We ran r2SCAN on r2SCAN+rVV10 geometries on a Si atom (bonded to 4 O) of intact adsorbed Si(OEt)4 on dried non-crystalline SiO2 with strained, surface-exposed Si and free OH at an areal density of 1.4 nm⁻² (0.69 nm⁻² coverage) (remark: one small patch, and a learned potential made the glass; the surface is metastable, as it has a lower form; at best metastable, as a reacted form is lower) and found that its Bader charge of Si (ground state) is 3.19 e, its Bader charge of Si (with the core hole, counting its charge) is 3.40 e and its adsorbate's gain of Bader electrons with the core hole (which overstates the charge transfer) is 0.09.
When polar orthorhombic Hf0.25Zr0.75O2 with Ti substituting for 3.12% of the cations (zero stress, single Zr24Hf7TiO64 SQS, homogeneous polarization switching via the tetragonal phase) is calculated with r2SCAN meta-GGA (remark: not checked against measurements), the switching barrier is 44.0 meV per formula unit, the energy of the reversed state relative to the start, with the dopants left in place is 0.4 meV per formula unit and the spontaneous polarization (half the charge switched along c) is 50.9 μC/cm².
When one niobium atom incorporated on the tungsten sublattice of tetragonal WSi2 at 3.1 Å below the silicon-terminated (112) face is calculated with BEEF-vdW on rescaled rev-vdW-DF2 geometries (remark: the same calculation in rev-vdW-DF2 missed its lab check on pure metals), the substitution energy (Nb taken from solid Nb, W returned to solid W) is -0.34 eV and the segregation energy (from the like site 5.1 Å deep, negative if this site is favored) is -0.03 eV.
When extra O atom at an interstitial site near the amorphous HfO2/amorphous InGaZn4O7 interface (on the a-InGaZn4O7 side, 0.5 Å from interface 1, bonds: 2 O at charge +2, 2 Hf and 1 Zn at charge -2) is calculated with HSE06 hybrid DFT (remark: one site in one model; its depth differs with its charge), the net spin moment (charge state +1) is 1 μB, the length of the O atom's shortest bond, to O (charge state +1) is 1.432 Å, the intrinsic atomic orbital (IAO) charge of the O atom (charge state +1) is -0.49 e and the largest Hirshfeld spin of one atom, on O (charge state +1) is 0.61 μB.
We ran r2SCAN meta-GGA on Mo at the coincidence interface of W(001) with TiN(001) (one solute atom per 0.80 nm², matched at 8:9 surface cells, rotated by 45°, TiN strained by -0.2% and -0.2%) (remark: this method missed its lab check; an idealized interface, with no sites tried inside the TiN) and found that its Rice-Wang change in the work of separation per solute atom (negative if embrittling) (solute on the TiN fracture surface) is 4.49 eV and its change in the work of separation per area (solute on the TiN fracture surface) is 0.90 J/m².
When vanadium replacing germanium in α-quartz germanium oxide is calculated with HSE06 hybrid DFT, the distance from the V atom to its nearest neighbour, O (charge +1) is 1.69 Å, the displacement of the V atom from the lattice site (charge +1) is 0.00 Å, the distance from the V atom to its nearest neighbour, O (charge 0) is 1.77 Å, the displacement of the V atom from the lattice site (charge 0) is 0.02 Å, the distance from the V atom to its nearest neighbour, O (charge -1) is 1.87 Å and the displacement of the V atom from the lattice site (charge -1) is 0.06 Å.
When the reaction RhF6* → RhF5* + F* on Si-terminated MnP-type RhSi(011) (axes b < a < c) precovered with 3.8 N(CH3)2 per nm² (periodic surface cell of 1.58 square nanometres) is calculated with rev-vdW-DF2 (remark: this method missed its lab check on clean surfaces' barriers; the layer rearranges into a higher form than its reference, and a lower one may exist), the activation barrier from the adsorbed reactant is 0.24 eV.
When antipolar orthorhombic (Pbca) HfO2 with Sr on 3.12% of the cation sites and Nb on 6.25% of the cation sites (stress-free, one quasi-random Hf29Nb2SrO64 cell) is calculated with DFT (PBEsol) (remark: not checked against measurements), the energy relative to the polar Pca21 phase is -17.0 meV per formula unit.
When a neutral S atom on Ge's site in (2×1) phase of Cl-covered Ge(001) (1.28 nm² simulation cell) is calculated with rev-vdW-DF2//r2SCAN+rVV10 (remark: r2SCAN+rVV10 missed its lab check; includes a rearrangement of the surface), the segregation energy from the ninth atomic layer to the third atomic layer (between the dimer rows) (negative if favourable) is -0.23 eV and the segregation energy from the ninth atomic layer to the third atomic layer (under a dimer row) (negative if favourable) is -0.76 eV.
When a surface Ti atom (bonded to 5 O, and to N of the adsorbate; 0.9 Å below the adsorbate-free surface's top heavy atom) beside reacted Hf(NMe2)4 (split into C6H18HfN3 (on O and Ti) and C2H6N (on Ti)) on bare rutile TiO2(110) (coverage 0.87 per nm²) is calculated with r2SCAN+rVV10 (remark: other products may be lower), the shortest bond length Ti-O is 1.94 Å, the longest bond length Ti-O is 2.40 Å and the bond length Ti-N (to the adsorbate) is 1.88 Å.
We ran HSE06 hybrid DFT on a Zr_Hf-Mg_Hf pair in monoclinic hafnium dioxide (space group P21/c) (charge -1, spin 1/2, about C1 symmetry, nucleus: O with 3 Hf at 2.03 to 2.16 Å, 2.82 Å from the atom with the most spin) (remark: this charge is never the stable one) and found that its principal ¹⁷O hyperfine value (smallest in size) is -0.10 MHz, its principal ¹⁷O hyperfine value (middle in size) is 0.25 MHz, its principal ¹⁷O hyperfine value (largest in size) is -19.3 MHz and its core-polarization part of the isotropic ¹⁷O hyperfine coupling is 5.31 MHz.
When a Si_Al-C_Al pair in α-aluminium oxide (space group R-3c) (defect charge -1, C1 point symmetry) is calculated with r2SCAN meta-GGA, the mean distance from C to 2 O neighbours (for the defect's C) is 1.435 Å, the mean distance from Si to 3 O neighbours (for the defect's Si) is 1.615 Å and the net spin moment is 1 μB.
When a Zn atom (bonded to 4 O; 3.47 Å from the defect) at an O vacancy holding two H (charge 0; as two H on metals; the missing O was bonded to 1 Ga and 3 Zn; nearest metals Ga at 1.6 Å, Zn at 2.1 Å, Zn at 2.2 Å, Zn at 3.0 Å and Zn at 3.5 Å) in amorphous Ga-Zn oxide (Ga:Zn = 1:5) is calculated with r2SCAN meta-GGA (remark: not checked against measurements; a learned potential made the glass; includes a lasting rearrangement of the glass; with the core hole its sign may differ), the initial-state Zn 1s binding-energy shift (relative to its element's mean in the defect-free film) is -0.37 eV and the initial-state Zn 1s binding-energy shift (relative to the same atom without the defect) is 0.02 eV.
When a C atom (bonded to H, O and C, and to N of the surface) of intact adsorbed MeCHO on amorphous Si2N2O with 1.7 NH2, 3.4 OH and 3.4 NH per nm² (coverage 0.85 per nm²) is calculated with r2SCAN+rVV10 (remark: one small patch, and a learned potential made the glass; the surface is metastable, as it has a lower form; at best metastable, as a reacted form is lower), the bond length C-H is 1.09 Å, the bond length C-O is 1.42 Å, the bond length C-C is 1.51 Å, the bond length C-N (to the surface) is 1.47 Å and the height above the adsorbate-free surface's top heavy atom is 0.4 Å.
When TiAl (space group P4/mmm) (L10 structure, in tension along [101], other stresses relaxed) is calculated with DFT (PBEsol) (remark: not checked against measurements), the engineering tensile strain at the peak stress is 13.6 %.
We ran r2SCAN meta-GGA on an added nitrogen atom in amorphous Ta4N (lowest-energy site, averaged over cells) (remark: a learned potential made the glass) and found that its distance from N to the nearest host atom is 2.10 Å and its coordination number of N is 5.7.